gaseous LaH(OiPr)2, name: hydridodiisopropoxolanthanum; ωB97M-V without VV10//ωB97X-D3(BJ) (remark: not checked against measurements); orientationally averaged static electronic polarizability: 20.4 Å3
gaseous NbCl5(thf), name: pentachloro(tetrahydrofuran)niobium; ωB97M-V without VV10//ωB97X-D3(BJ) (remark: not checked against measurements); orientationally averaged static electronic polarizability: 25.5 Å3
gaseous S(NMe2)2, name: bis(dimethylamido)sulfur; ωB97M-V without VV10//ωB97X-D3(BJ) (remark: not checked against measurements); orientationally averaged static electronic polarizability: 13.5 Å3
gaseous BCl2(NiPr2), name: dichloro(diisopropylamino)borane; ωB97M-V without VV10//ωB97X-D3(BJ) (remark: not checked against measurements); orientationally averaged static electronic polarizability: 18.3 Å3
gaseous PtMe2(PMe3), name: dimethyl(trimethylphosphine)platinum; ωB97M-V without VV10//ωB97X-D3(BJ) (remark: not checked against measurements); orientationally averaged static electronic polarizability: 19.8 Å3
gaseous Ru(CO)(tBu-dad), name: carbonyl(1,4-di-tert-butyl-1,4-diazabutadiene)ruthenium; ωB97M-V without VV10//ωB97X-D3(BJ) (remark: not checked against measurements; a ground state's spin is unsure); orientationally averaged static electronic polarizability: 29.3 Å3
gaseous AsMe2(tBu), name: (tert-butyl)dimethylarsine; ωB97M-V without VV10//ωB97X-D3(BJ) (remark: not checked against measurements); orientationally averaged static electronic polarizability: 16.3 Å3
gaseous P(OH)(OiPr)2, name: hydroxydiisopropoxyphosphine; ωB97M-V without VV10//ωB97X-D3(BJ) (remark: not checked against measurements); orientationally averaged static electronic polarizability: 17.0 Å3